Simulation summary

gaseous Si(tBu)Cl3 by PBE0-D3(BJ) → distance from the central Si to the ligand C atom 1.873 Å, distance from the central Si to the ligand Cl atom 2.044 Å, q(Si) of the central atom, IAO 1.12 e, net atomic charge of the central silicon atom by Bader partitioning 2.87 e
gas-phase reaction Al(iPr-amd)(CH3)2 → Al(CH3CH(CH3)NC(CH2)NCH(CH3)CH3)(CH3) + CH4, iPr-amd: N,N'-diisopropylacetamidinate by transition-state theory on PBE0-D3(BJ) with Lindemann falloff (remark: the same calculation in ωB97M-V missed its lab check on main-group rates) → log10 k(T, p) in s⁻¹ for T = 300 °C, p = 100 Pa, bath gas N$_{2}$ -10.8
dissociation of adsorbed CH$_{2}$NC into adsorbed CHNC and an adsorbed H atom on Ni-terminated δ-Ni$_{2}$Si(100) (axes b < a < c) by r2SCAN+rVV10//rev-vdW-DF2 (remark: the same calculation in rev-vdW-DF2 missed its lab check) → activation barrier relative to the adsorbed reactant 0.83 eV
clean (111) surface of rhodium, Si atom (in C4H13NSi2; bonded to N and C, and to 3 Rh of the surface) of reacted SiMe3(NHSiMe3) (split into C4H13NSi2 (on Rh) and 2 × CH3 (on Rh)), coverage 1.01 per nm² by PBEsol ΔSCF on r2SCAN+rVV10 geometries (remark: not checked against measurements; other products may be lower) → core-level Si 2p3/2 binding-energy shift (relative to Si bonded to N and 3 C in gaseous SiMe3(NHSiMe3), after adding the adsorbate-free surface's work function) -0.51 eV